crystal  space group  system  functional  remark  result
WHfTi2O8  P2  -  r2SCAN meta-GGA  -  net magnetic moment μ 0.1 μB/atom
Pb₄SSeTe₂  R3m, No. 160  -  DFT-LDA  -  elastic stiffness constant C13 42.87 GPa; elastic stiffness constant C33 75.39 GPa; elastic stiffness constant C44 51.18 GPa; ν (Hill average) 0.263
HP3-SiS₂  -  -  PBE+D3(BJ)  -  calculated widest gap in the density of states around EF 3.288 eV; calculated energy of the lowest unoccupied state relative to the highest occupied state 3.288 eV
In₂SeS  R3m, No. 160  -  SevenNet-l3i5+D3(BJ) (machine-learned potential)  -  heat of formation -0.5 eV/atom
hexagonal GeSb₄Te₇  -  substitutional bismuth on the antimony site (site 1 of 2), 1 out of 16  DFT-LDA  doubtful: it includes the strain energy of another functional's geometry  ΔE_sub -0.2 eV
ferroelectric LiTaO3  R3c  -  DFT (PBE)  -  maximum zone-centre phonon frequency ω_max of the modelled cell 883.5 1/cm
MoTiN₂  P-6m2, No. 187  -  DFT (PBEsol)  -  elastic stiffness constant C13 146.1 GPa; elastic stiffness constant C33 762.8 GPa; elastic stiffness constant C44 222.2 GPa
TaAsCl  P-6m2, No. 187  substitutional sulfur on the chlorine site, 1 out of 8  DFT-LDA  -  DOS within ~0.4 eV of EF 0.462 states/eV per atom